DFT results

Compound & Case & Theory & Remark & Transition level above valence band of monoclinic HfO2 (+1/0) [eV] & Transition level above valence band of monoclinic HfO2 (0/-1) [eV] \\
\hline
hydrogen interstitial near the interface between monoclinic HfO$_{2}$(001) and amorphous SiO$_{2}$ & 0.2 Å into the amorphous SiO2 from interface 2, bonded to 1 O at charge +2, bonded to 1 Hf + 1 Si at charge -1 & TASK & one site in one model; a metastable level in HSE06; includes a wider rearrangement of the stack; its rebonding leaves an atom further out short of a bond; the H stays a proton, with its electrons on the stack's own atoms; the same calculation in HSE06 missed its lab check & 3.80 & 3.23 \\